- a shorted capacitor of wurtzite Al0.67Sc0.33N (0001) between Ti-ended TiN(111) electrodes, 8 cation planes thick, ordered alloy with zigzag chains of the rarer cation, rock-salt TiN strained to fit the film, single domain, with 1/3 O added for each outermost cation at its top interface, polarized toward the top interface: RPBE on r2SCAN+rVV10 geometries (remark: the same calculation in HSE06 missed its lab check; the electrode is strained by up to 5.6%) electron SBH at the interface on the tail side of the polarization vector 0.57 eV, EC − EF at the interface that the polarisation points towards 1.41 eV, hole SBH at the interface on the tail side of the polarization vector 2.45 eV, φBp at the interface where P points from the film into the electrode 1.60 eV
- ferroelectric o-phase (Pca21) ZrO₂ (001) layer between two grounded W (110) contacts, 8 cation planes thick, bcc W strained to fit the film, abrupt single-domain model, polarization counted from cubic fluorite, with 1/2 O added and 1/2 H added for each outermost cation at its top interface, polarized away from the top interface: RPBE on r2SCAN+rVV10 geometries (remark: the same calculation in HSE06 missed its lab check) electron SBH at the interface on the tail side of the polarization vector 1.22 eV, EC − EF at the interface that the polarisation points towards 1.68 eV, hole SBH at the interface on the tail side of the polarization vector 2.72 eV, φBp at the interface where P points from the film into the electrode 2.26 eV
- a shorted capacitor of polar (Pca21) Hf0.5Zr0.5O2 (111) between Ir(111) electrodes, 6 cation planes thick, ordered alloy, fcc Ir strained to fit the film, abrupt single-domain model, polarization counted from cubic fluorite, with 1/2 O added for each outermost cation at its top interface, polarized toward the top interface: TASK on r2SCAN+rVV10 geometries (remark: the same calculation in HSE06 missed its lab check) electron SBH at the interface on the tail side of the polarization vector 2.64 eV, EC − EF at the interface that the polarisation points towards 3.14 eV, hole SBH at the interface on the tail side of the polarization vector 2.70 eV, φBp at the interface where P points from the film into the electrode 2.20 eV
- short-circuited Pt(111)/wurtzite Al₀.₆₇Sc₀.₃₃N(0001)/Pt(111) capacitor, 8 cation planes thick, ordered alloy with zigzag chains of the rarer cation, fcc Pt strained to fit the film, abrupt single-domain model, with Nb in place of the metal of the electrode's first plane at its top interface, polarized away from the top interface: TASK on r2SCAN+rVV10 geometries (remark: the same calculation in HSE06 missed its lab check; an electrode reconstructed) electron SBH at the interface on the tail side of the polarization vector 1.13 eV, EC − EF at the interface that the polarisation points towards 2.77 eV, hole SBH at the interface on the tail side of the polarization vector 2.92 eV, φBp at the interface where P points from the film into the electrode 1.28 eV
- ferroelectric o-phase (Pca21) Hf₀.₅Zr₀.₅O₂ (001) layer between two grounded Mo (110) contacts, 8 cation planes thick, ordered alloy, bcc Mo strained to fit the film, single domain, polarization counted from cubic fluorite, with In in place of all the outermost cations and 1/2 O removed for each outermost cation at its top interface, polarized toward the top interface: PBEsol with a finer k-mesh on r2SCAN+rVV10 geometries (remark: the same calculation in HSE06 missed its lab check; an interface reacted) electron SBH at the interface on the tail side of the polarization vector 1.46 eV, EC − EF at the interface that the polarisation points towards 2.04 eV, hole SBH at the interface on the tail side of the polarization vector 2.59 eV, φBp at the interface where P points from the film into the electrode 2.01 eV
- a shorted capacitor of polar (Pca21) HfO2 (001) between Ti-ended TiN(111) electrodes, 8 cation planes thick, rock-salt TiN strained to fit the film, abrupt single-domain model, polarization counted from cubic fluorite, with 1/2 O added and 1/2 H added for each outermost cation at its top interface, polarized toward the top interface: LDA on r2SCAN+rVV10 geometries (remark: the same calculation in HSE06 missed its lab check) electron SBH at the interface on the tail side of the polarization vector 0.87 eV, EC − EF at the interface that the polarisation points towards 0.98 eV, hole SBH at the interface on the tail side of the polarization vector 3.44 eV, φBp at the interface where P points from the film into the electrode 3.33 eV
- short-circuited Ru/wz-AlN/Ru heterostructure with all layers (0001)-oriented, 8 cation planes thick, hcp Ru strained to fit the film, abrupt single-domain model, with 1/3 N added for each outermost cation at its top interface, polarized toward the top interface: TASK on r2SCAN+rVV10 geometries (remark: the same calculation in HSE06 missed its lab check) electron SBH at the interface on the tail side of the polarization vector 3.95 eV, EC − EF at the interface that the polarisation points towards 3.77 eV, hole SBH at the interface on the tail side of the polarization vector 2.06 eV, φBp at the interface where P points from the film into the electrode 2.24 eV
- wurtzite-structured Al₀.₇₅Y₀.₂₅N(0001) thin film with boron-terminated ZrB₂(0001) top and bottom electrodes shorted together, 8 cation planes thick, ordered alloy with zigzag chains of the rarer cation, AlB2-type ZrB2 strained to fit the film, abrupt single-domain model: PBEsol with a finer k-mesh on r2SCAN+rVV10 geometries (remark: the same calculation in HSE06 missed its lab check; the electrode is strained by up to 5.6%) electron SBH at the interface on the tail side of the polarization vector 0.73 eV, EC − EF at the interface that the polarisation points towards 1.69 eV, hole SBH at the interface on the tail side of the polarization vector 1.99 eV, φBp at the interface where P points from the film into the electrode 1.03 eV
- orthorhombic (Pca2_1) ZrO₂(001) ferroelectric capacitor with N-terminated HfN(111) electrodes at zero bias, 8 cation planes thick, rock-salt HfN strained to fit the film, abrupt single-domain model, polarization counted from cubic fluorite: r2SCAN+rVV10 (remark: the same calculation in HSE06 missed its lab check; an electrode reconstructed) electron SBH at the interface on the tail side of the polarization vector 1.99 eV, EC − EF at the interface that the polarisation points towards 2.05 eV, hole SBH at the interface on the tail side of the polarization vector 2.42 eV, φBp at the interface where P points from the film into the electrode 2.36 eV
- a shorted capacitor of wurtzite Al0.67Sc0.33N (0001) between Mo(110) electrodes, 8 cation planes thick, ordered alloy with zigzag chains of the rarer cation, bcc Mo strained to fit the film, abrupt single-domain model, with 1/3 N removed for each outermost cation at its top interface, polarized away from the top interface: LDA on r2SCAN+rVV10 geometries (remark: the same calculation in HSE06 missed its lab check) electron SBH at the interface on the tail side of the polarization vector 0.58 eV, EC − EF at the interface that the polarisation points towards 1.15 eV, hole SBH at the interface on the tail side of the polarization vector 2.22 eV, φBp at the interface where P points from the film into the electrode 1.66 eV
- Cr(001)/P4mm-BaTiO₃(001)/Cr(001) junction in short circuit, 16 cation planes thick, ending in TiO2 below and BaO above, bcc Cr strained to fit the film, abrupt single-domain model, polarized away from the top interface: LDA on r2SCAN+rVV10 geometries (remark: the same calculation in HSE06 missed its lab check; carriers spilled into the film in r2SCAN+rVV10, so barriers and fields reflect a pinned band edge, not the interface; electrons in the film probably pin an interface's barrier) electron SBH at the interface on the tail side of the polarization vector -0.47 eV, EC − EF at the interface that the polarisation points towards -0.02 eV, hole SBH at the interface on the tail side of the polarization vector 2.26 eV, φBp at the interface where P points from the film into the electrode 1.81 eV
- Pd(001)/P4mm-PbZr₀.₅Ti₀.₅O₃(001)/Pd(001) junction in short circuit, 17 cation planes thick, ending in (Zr,Ti)O2, ordered alloy, fcc Pd strained to fit the film, abrupt single-domain model: TASK on r2SCAN+rVV10 geometries (remark: the same calculation in HSE06 missed its lab check; sensitive to spin) electron SBH at the interface on the tail side of the polarization vector 2.06 eV, EC − EF at the interface that the polarisation points towards 0.68 eV, hole SBH at the interface on the tail side of the polarization vector 1.36 eV, φBp at the interface where P points from the film into the electrode 2.74 eV
- orthorhombic (Pca2_1) Hf₀.₅Zr₀.₅O₂(001) ferroelectric capacitor with Ti-terminated TiN(111) electrodes at zero bias, 8 cation planes thick, ordered alloy, rock-salt TiN strained to fit the film, abrupt single-domain model, polarization counted from cubic fluorite, with W in place of the metal of the electrode's first plane at its top interface, polarized toward the top interface: RPBE on r2SCAN+rVV10 geometries (remark: the same calculation in HSE06 missed its lab check) electron SBH at the interface on the tail side of the polarization vector 0.84 eV, EC − EF at the interface that the polarisation points towards 1.44 eV, hole SBH at the interface on the tail side of the polarization vector 3.32 eV, φBp at the interface where P points from the film into the electrode 2.72 eV
- a shorted capacitor of tetragonal (P42/nmc) HfO2 (100) between Ru(0001) electrodes, 8 cation planes thick, clamped to the polar phase's lattice, pseudocubic indices, fourfold axis in the plane along the polar phase's long axis, hcp Ru strained to fit the film, abrupt single-domain model: HSE06 band edges on the r2SCAN+rVV10 line-up (remark: this method missed its lab check; the electrode is strained by up to 6.4%; the film's middle turned polar) electron barrier height averaged over both interfaces 2.69 eV, mean VBO of the two electrode interfaces (EF − EV) 3.35 eV
- Pt(001)/P4mm-PbTiO₃(001)/Pt(001) junction in short circuit, 17 cation planes thick, ending in TiO2, fcc Pt strained to fit the film, abrupt single-domain model, with Al in place of all the outermost cations at its top interface, polarized toward the top interface: LDA on r2SCAN+rVV10 geometries (remark: the same calculation in HSE06 missed its lab check; carriers spilled into the film in r2SCAN+rVV10, so barriers and fields reflect a pinned band edge, not the interface) electron SBH at the interface on the tail side of the polarization vector 0.56 eV, EC − EF at the interface that the polarisation points towards -0.17 eV, hole SBH at the interface on the tail side of the polarization vector 1.05 eV, φBp at the interface where P points from the film into the electrode 1.77 eV
- shorted capacitor of polar (Pca21) Hf0.5Zr0.5O2 (001) on Ti-ended TiN(111) and under Pd(111), 8 cation planes thick, ordered alloy, rock-salt TiN and fcc Pd strained to fit the film, abrupt single-domain model, polarization counted from cubic fluorite, polarized away from the top interface: spin-polarized r2SCAN+rVV10 on geometries relaxed without spin (remark: the same calculation in HSE06 missed its lab check; the top electrode is strained by up to 5.4%; the film became distorted at an interface) electron SBH at the interface on the tail side of the polarization vector 2.11 eV, EC − EF at the interface that the polarisation points towards 0.44 eV, hole SBH at the interface on the tail side of the polarization vector 2.44 eV, φBp at the interface where P points from the film into the electrode 4.11 eV
- ferroelectric o-phase (Pca21) HfO₂ (001) layer between two grounded W (110) contacts, 8 cation planes thick, bcc W strained to fit the film, abrupt single-domain model, polarization counted from cubic fluorite, with 1 O removed for each outermost cation at its top interface, polarized away from the top interface: PBEsol with a finer k-mesh on r2SCAN+rVV10 geometries (remark: the same calculation in HSE06 missed its lab check) electron SBH at the interface on the tail side of the polarization vector 1.47 eV, EC − EF at the interface that the polarisation points towards 2.07 eV, hole SBH at the interface on the tail side of the polarization vector 2.95 eV, φBp at the interface where P points from the film into the electrode 2.35 eV
- ferroelectric o-phase (Pca21) Hf₀.₅Zr₀.₅O₂ (111) layer between two grounded Ru (0001) contacts, 6 cation planes thick, ordered alloy, hcp Ru strained to fit the film, abrupt single-domain model, polarization counted from cubic fluorite, with Nb in place of the metal of the electrode's first plane at its top interface, polarized away from the top interface: RPBE on r2SCAN+rVV10 geometries (remark: the same calculation in HSE06 missed its lab check) electron SBH at the interface on the tail side of the polarization vector 0.84 eV, EC − EF at the interface that the polarisation points towards 1.80 eV, hole SBH at the interface on the tail side of the polarization vector 3.31 eV, φBp at the interface where P points from the film into the electrode 2.35 eV
- a shorted capacitor of monoclinic (P21/c) Hf0.5Zr0.5O2 (001) between O-ended IrO2(100) electrodes, 8 cation planes thick, ordered alloy, clamped to the polar phase's lattice, twofold axis a along the polar phase's long axis, rutile IrO2 strained to fit the film, abrupt single-domain model: RPBE on r2SCAN+rVV10 geometries (remark: the same calculation in HSE06 missed its lab check) electron barrier height averaged over both interfaces 2.16 eV, mean VBO of the two electrode interfaces (EF − EV) 1.76 eV
- orthorhombic (Pca2_1) Hf₀.₅Zr₀.₅O₂(001) ferroelectric capacitor with O-terminated RuO₂(100) electrodes at zero bias, 8 cation planes thick, ordered alloy, rutile RuO2 strained to fit the film, abrupt single-domain model, polarization counted from cubic fluorite, with 1/2 O added and 1/2 H added for each outermost cation at its top interface, polarized toward the top interface: TASK on r2SCAN+rVV10 geometries (remark: the same calculation in HSE06 missed its lab check; sensitive to spin) electron SBH at the interface on the tail side of the polarization vector 4.32 eV, EC − EF at the interface that the polarisation points towards 4.47 eV, hole SBH at the interface on the tail side of the polarization vector 1.07 eV, φBp at the interface where P points from the film into the electrode 0.92 eV
- wurtzite-structured Al₀.₈₆Sc₀.₁₄N(0001) thin film with molybdenum-terminated MoN(0001) top and bottom electrodes shorted together, 8 cation planes thick, ordered alloy with zigzag chains of the rarer cation, NiAs-type MoN strained to fit the film, abrupt single-domain model: TASK on r2SCAN+rVV10 geometries (remark: the same calculation in HSE06 missed its lab check) electron SBH at the interface on the tail side of the polarization vector 1.83 eV, EC − EF at the interface that the polarisation points towards 2.45 eV, hole SBH at the interface on the tail side of the polarization vector 2.74 eV, φBp at the interface where P points from the film into the electrode 2.11 eV
- a shorted capacitor of polar (Pca21) ZrO2 (001) between Ti-ended TiN(111) electrodes, 8 cation planes thick, rock-salt TiN strained to fit the film, abrupt single-domain model, polarization counted from cubic fluorite, with 1/2 O removed and 1/2 N added for each outermost cation at its top interface, polarized away from the top interface: PBEsol on r2SCAN+rVV10 geometries (remark: the same calculation in HSE06 missed its lab check; a band edge is near the Fermi level in r2SCAN+rVV10, so carriers may spill into the film; electrons in the film probably pin an interface's barrier) electron SBH at the interface on the tail side of the polarization vector 0.82 eV, EC − EF at the interface that the polarisation points towards 0.23 eV, hole SBH at the interface on the tail side of the polarization vector 3.04 eV, φBp at the interface where P points from the film into the electrode 3.63 eV
- a shorted capacitor of wurtzite Ga0.67Sc0.33N (0001) between Hf-ended HfN(111) electrodes, 8 cation planes thick, ordered alloy with zigzag chains of the rarer cation, rock-salt HfN strained to fit the film, single domain: HSE06 band edges on the r2SCAN+rVV10 line-up (remark: this method missed its lab check; an interface reacted; sensitive to the k-mesh) electron SBH at the interface on the tail side of the polarization vector 1.73 eV, EC − EF at the interface that the polarisation points towards 1.44 eV, hole SBH at the interface on the tail side of the polarization vector 2.54 eV, φBp at the interface where P points from the film into the electrode 2.83 eV
- a shorted capacitor of polar (Pca21) Hf0.5Zr0.5O2 (001) between Ag(111) electrodes, 8 cation planes thick, ordered alloy, fcc Ag strained to fit the film, abrupt single-domain model, polarization counted from cubic fluorite: PBEsol with a finer k-mesh on r2SCAN+rVV10 geometries (remark: the same calculation in HSE06 missed its lab check) EC − EF at the interface that the polarisation points towards 2.01 eV, φBp at the interface where P points from the film into the electrode 2.03 eV